amorphous multicomponent oxide with In, Ga and Zn cations in a mole ratio of 1:3:6, O atom (neighbours Ga at 1.83 Å (which has 4 O), Zn at 1.99 Å (4 O), Zn at 2.08 Å (5 O), Ga at 2.21 Å (5 O)), pristine, quenched model 2 / r2SCAN meta-GGA (remark: not checked against measurements; a learned potential made the glass) / initial-state chemical shift of the O 1s binding energy from its mean in the defect-free film 0.17 eV
amorphous multicomponent oxide with In, Ga and Zn cations in a mole ratio of 1:3:2, O atom (bonded to 3 Ga; 2.71 Å from the defect) at an O vacancy holding one H (charge +1; as H on metal; the missing O was bonded to 3 Ga; nearest metals Ga at 1.7 Å, Ga at 1.9 Å, Ga at 2.0 Å, Zn at 3.5 Å and Zn at 3.5 Å) / r2SCAN meta-GGA (remark: not checked against measurements; a learned potential made the glass; without the cell's charged background, about 0.2 eV higher per unit of positive charge; with the core hole its sign may differ) / initial-state chemical shift of the O 1s binding energy from its mean in the defect-free film 0.83 eV / O 1s binding energy shift in the initial-state approximation, relative to the same atom without the defect 0.27 eV
melt-quenched amorphous InGaZnO₄ (quench rate 3 K/ps), O atom (bonded to 1 In and 2 Ga; 2.98 Å from the defect) at an O vacancy (charge +2; the missing O was bonded to 1 In, 1 Ga and 2 Zn; nearest metals Zn at 2.1 Å, In at 2.2 Å, Zn at 2.3 Å, Ga at 2.6 Å and Ga at 3.6 Å) / r2SCAN meta-GGA (remark: not checked against measurements; a learned potential made the glass; includes a lasting rearrangement of the glass; without the cell's charged background, about 0.2 eV higher per unit of positive charge; with the core hole its sign may differ) / initial-state chemical shift of the O 1s binding energy from its mean in the defect-free film 0.50 eV / O 1s binding energy shift in the initial-state approximation, relative to the same atom without the defect -0.08 eV
amorphous multicomponent oxide with In, Ga and Zn cations in a mole ratio of 1:4:1, O atom (bonded to 1 In and 2 Ga; 3.70 Å from the defect) at an O vacancy (charge +2; the missing O was bonded to 2 In and 1 Ga; nearest metals Ga at 2.2 Å, In at 2.5 Å, In at 2.6 Å, Ga at 3.1 Å and In at 3.4 Å) / r2SCAN meta-GGA (remark: not checked against measurements; a learned potential made the glass; without the cell's charged background, about 0.2 eV higher per unit of positive charge; with the core hole its sign may differ) / initial-state chemical shift of the O 1s binding energy from its mean in the defect-free film 0.35 eV / O 1s binding energy shift in the initial-state approximation, relative to the same atom without the defect 0.17 eV
amorphous In-Ga oxide (In:Ga = 3:1), O atom (bonded to 2 In and 1 Ga; 3.21 Å from the defect) at an O vacancy (charge +2; the missing O was bonded to 3 In and 1 Ga; nearest metals In at 2.4 Å, In at 2.4 Å, In at 2.7 Å, Ga at 3.0 Å and Ga at 3.5 Å) / r2SCAN meta-GGA (remark: not checked against measurements; a learned potential made the glass; includes a lasting rearrangement of the glass; without the cell's charged background, about 0.2 eV higher per unit of positive charge; with the core hole its sign may differ) / initial-state chemical shift of the O 1s binding energy from its mean in the defect-free film -0.03 eV / O 1s binding energy shift in the initial-state approximation, relative to the same atom without the defect 0.14 eV
amorphous multicomponent oxide with In, Ga and Zn cations in a mole ratio of 3:1:2, O atom (bonded to 3 In and 1 Zn; 2.55 Å from the defect) at interstitial H (charge -1; as H on metal; nearest metals Zn at 1.7 Å, In at 1.9 Å, In at 2.8 Å, Zn at 3.0 Å and Zn at 3.2 Å) / r2SCAN meta-GGA (remark: not checked against measurements; a learned potential made the glass; usually not the lowest form at this charge; includes a lasting rearrangement of the glass; without the cell's charged background, about 0.2 eV higher per unit of positive charge; with the core hole its sign may differ) / initial-state chemical shift of the O 1s binding energy from its mean in the defect-free film 0.18 eV / O 1s binding energy shift in the initial-state approximation, relative to the same atom without the defect -0.05 eV
amorphous multicomponent oxide with In, Ga and Zn cations in a mole ratio of 2:1:1, O atom (bonded to 2 In and 1 Ga; 3.50 Å from the defect) at an O vacancy (charge +2; the missing O was bonded to 2 In and 1 Zn; nearest metals In at 2.2 Å, Zn at 2.4 Å, In at 2.4 Å, In at 3.1 Å and Zn at 3.2 Å) / r2SCAN meta-GGA (remark: not checked against measurements; a learned potential made the glass; without the cell's charged background, about 0.2 eV higher per unit of positive charge; with the core hole its sign may differ) / initial-state chemical shift of the O 1s binding energy from its mean in the defect-free film 0.15 eV / O 1s binding energy shift in the initial-state approximation, relative to the same atom without the defect -0.08 eV
indium zinc oxide (amorphous, 1 In per 2 Zn), O atom (neighbours Zn at 1.97 Å (which has 4 O), Zn at 1.98 Å (4 O), Zn at 2.00 Å (4 O), Zn at 2.02 Å (4 O)), pristine, quenched model 1 / r2SCAN meta-GGA (remark: not checked against measurements; a learned potential made the glass) / initial-state chemical shift of the O 1s binding energy from its mean in the defect-free film 0.40 eV
amorphous multicomponent oxide with In, Ga and Zn cations in a mole ratio of 4:1:1, O atom (neighbours Ga at 1.85 Å (which has 5 O), In at 2.03 Å (4 O), In at 2.14 Å (6 O)), pristine, quenched model 2 / r2SCAN meta-GGA (remark: not checked against measurements; a learned potential made the glass) / initial-state chemical shift of the O 1s binding energy from its mean in the defect-free film -0.02 eV
amorphous In-Ga-Zn oxide (In:Ga:Zn = 1:2:1), O atom (bonded to 2 In and 2 Ga; 2.92 Å from the defect) at an O vacancy holding one H (charge -1; as H on metal; the missing O was bonded to 3 Ga; nearest metals Ga at 1.4 Å, Zn at 2.0 Å, Ga at 2.3 Å, Zn at 3.0 Å and Ga at 3.2 Å) / r2SCAN meta-GGA (remark: not checked against measurements; a learned potential made the glass; metals trap two of the electrons, and in HSE06 such forms are almost never as stable as charge +1; without the cell's charged background, about 0.2 eV higher per unit of positive charge; with the core hole its sign may differ) / initial-state chemical shift of the O 1s binding energy from its mean in the defect-free film 0.33 eV / O 1s binding energy shift in the initial-state approximation, relative to the same atom without the defect -0.27 eV
amorphous Ga2O3, O atom (bonded to 3 Ga; 3.35 Å from the defect) at an O vacancy (charge 0; the missing O was bonded to 3 Ga; nearest metals Ga at 1.5 Å, Ga at 1.6 Å, Ga at 2.5 Å, Ga at 3.3 Å and Ga at 3.3 Å) / r2SCAN meta-GGA (remark: not checked against measurements; a learned potential made the glass; with the core hole its sign may differ) / initial-state chemical shift of the O 1s binding energy from its mean in the defect-free film -0.26 eV / O 1s binding energy shift in the initial-state approximation, relative to the same atom without the defect -0.23 eV
amorphous In-Ga oxide (In:Ga = 1:5), O atom (bonded to 2 In and 2 Ga; 3.66 Å from the defect) at an O vacancy (charge +2; the missing O was bonded to 3 Ga; nearest metals Ga at 2.0 Å, Ga at 2.1 Å, Ga at 2.5 Å, In at 3.0 Å and Ga at 3.3 Å) / r2SCAN meta-GGA (remark: not checked against measurements; a learned potential made the glass; without the cell's charged background, about 0.2 eV higher per unit of positive charge; with the core hole its sign may differ) / initial-state chemical shift of the O 1s binding energy from its mean in the defect-free film 0.06 eV / O 1s binding energy shift in the initial-state approximation, relative to the same atom without the defect -0.02 eV
gallium zinc oxide (amorphous, 1 Ga per 5 Zn), O atom (neighbours Zn at 1.96 Å (which has 4 O), Zn at 1.97 Å (4 O), Zn at 1.99 Å (3 O), Zn at 2.02 Å (5 O); 2.98 Å from the defect) at interstitial H (charge -1; as H on metal; nearest metals Zn at 1.7 Å, Zn at 1.8 Å, Zn at 2.6 Å, Zn at 3.3 Å and Zn at 3.3 Å) / r2SCAN meta-GGA (remark: not checked against measurements; a learned potential made the glass; usually not the lowest form at this charge; without the cell's charged background, about 0.2 eV higher per unit of positive charge; with the core hole its sign may differ) / initial-state chemical shift of the O 1s binding energy from its mean in the defect-free film 0.05 eV / O 1s binding energy shift in the initial-state approximation, relative to the same atom without the defect -0.21 eV
amorphous multicomponent oxide with In, Ga and Zn cations in a mole ratio of 1:1:4, O atom (bonded to 2 In and 2 Zn; 3.09 Å from the defect) at an O vacancy (charge +2; the missing O was bonded to 1 In and 3 Zn; nearest metals In at 2.0 Å, Zn at 2.4 Å, Zn at 2.4 Å, Zn at 2.5 Å and Zn at 3.1 Å) / r2SCAN meta-GGA (remark: not checked against measurements; a learned potential made the glass; without the cell's charged background, about 0.2 eV higher per unit of positive charge; with the core hole its sign may differ) / initial-state chemical shift of the O 1s binding energy from its mean in the defect-free film 0.44 eV / O 1s binding energy shift in the initial-state approximation, relative to the same atom without the defect 0.33 eV
indium zinc oxide (amorphous, 1 In per 5 Zn), O atom (neighbours Zn at 1.95 Å (which has 4 O), Zn at 2.04 Å (5 O), Zn at 2.05 Å (4 O), Zn at 2.11 Å (4 O); 1.92 Å from the defect) at an O vacancy (charge +2; the missing O was bonded to 4 Zn; nearest metals Zn at 1.9 Å, Zn at 2.0 Å, Zn at 2.1 Å, Zn at 2.5 Å and Zn at 2.9 Å) / r2SCAN meta-GGA (remark: not checked against measurements; a learned potential made the glass; without the cell's charged background, about 0.2 eV higher per unit of positive charge; with the core hole its sign may differ) / initial-state chemical shift of the O 1s binding energy from its mean in the defect-free film 0.82 eV / O 1s binding energy shift in the initial-state approximation, relative to the same atom without the defect 1.05 eV
amorphous Ga-Zn oxide (Ga:Zn = 1:1), O atom (bonded to 2 Ga and 2 Zn; 3.87 Å from the defect) at an O vacancy holding two H (charge +2; as one H on metal and a hydroxyl; the missing O was bonded to 2 Ga and 2 Zn; nearest metals Ga at 1.8 Å, Zn at 2.6 Å, Zn at 2.9 Å, Ga at 3.0 Å and Zn at 3.1 Å) / r2SCAN meta-GGA (remark: not checked against measurements; a learned potential made the glass; without the cell's charged background, about 0.2 eV higher per unit of positive charge; with the core hole its sign may differ) / initial-state chemical shift of the O 1s binding energy from its mean in the defect-free film 0.34 eV / O 1s binding energy shift in the initial-state approximation, relative to the same atom without the defect 0.05 eV
indium zinc oxide (amorphous, 1 In per 3 Zn), O atom (bonded to 1 In and 3 Zn; 2.59 Å from the defect) at an O vacancy holding one H (charge -1; as H on metal; the missing O was bonded to 1 In and 3 Zn; nearest metals Zn at 1.5 Å, Zn at 1.7 Å, Zn at 1.8 Å, Zn at 2.6 Å and Zn at 2.9 Å) / r2SCAN meta-GGA (remark: not checked against measurements; a learned potential made the glass; metals trap two of the electrons, and in HSE06 such forms are almost never as stable as charge +1; without the cell's charged background, about 0.2 eV higher per unit of positive charge; with the core hole its sign may differ) / initial-state chemical shift of the O 1s binding energy from its mean in the defect-free film -0.14 eV / O 1s binding energy shift in the initial-state approximation, relative to the same atom without the defect -0.21 eV
gallium zinc oxide (amorphous, 1 Ga per 2 Zn), O atom (bonded to 2 Ga and 1 Zn; 3.29 Å from the defect) at interstitial H (charge -1; as a hydroxyl; nearest metals Ga at 2.3 Å, Zn at 2.3 Å, Zn at 2.4 Å, Zn at 2.6 Å and Zn at 2.7 Å) / r2SCAN meta-GGA (remark: not checked against measurements; a learned potential made the glass; metals trap two of the electrons, and in HSE06 such forms are almost never as stable as charge +1; includes a lasting rearrangement of the glass; without the cell's charged background, about 0.2 eV higher per unit of positive charge; with the core hole its sign may differ) / initial-state chemical shift of the O 1s binding energy from its mean in the defect-free film 0.00 eV / O 1s binding energy shift in the initial-state approximation, relative to the same atom without the defect -0.47 eV
amorphous multicomponent oxide with In, Ga and Zn cations in a mole ratio of 4:2:3, O atom (bonded to 2 In and 1 Zn; 1.86 Å from the defect) at interstitial H (charge +1; as a hydroxyl; nearest metals Zn at 2.4 Å, Zn at 2.5 Å, Zn at 2.6 Å, In at 2.8 Å and In at 3.6 Å) / r2SCAN meta-GGA (remark: not checked against measurements; a learned potential made the glass; includes a lasting rearrangement of the glass; without the cell's charged background, about 0.2 eV higher per unit of positive charge; with the core hole its sign may differ) / initial-state chemical shift of the O 1s binding energy from its mean in the defect-free film -0.30 eV / O 1s binding energy shift in the initial-state approximation, relative to the same atom without the defect -0.10 eV
amorphous multicomponent oxide with In, Ga and Zn cations in a mole ratio of 3:1:1, O atom (bonded to 2 In and 2 Zn; 3.28 Å from the defect) at an O vacancy (charge 0; the missing O was bonded to 3 In and 1 Ga; nearest metals In at 1.7 Å, Ga at 1.7 Å, In at 2.6 Å, In at 2.8 Å and In at 3.5 Å) / r2SCAN meta-GGA (remark: not checked against measurements; a learned potential made the glass; with the core hole its sign may differ) / initial-state chemical shift of the O 1s binding energy from its mean in the defect-free film -0.02 eV / O 1s binding energy shift in the initial-state approximation, relative to the same atom without the defect -0.05 eV